First-principles data

rhombohedral MgCu₉Sb₂ (space group #166) by r²SCAN => average Bader volume of Mg 6.4 Å³, average Bader volume of Cu 13.7 Å³, average Bader volume of Sb 23.0 Å³
rhombohedral CsLaTeS (space group #160) by r2SCAN+rVV10 => closest La–S contact distance 2.94 Å, closest La–Te contact distance 3.22 Å, closest Cs–S contact distance 3.61 Å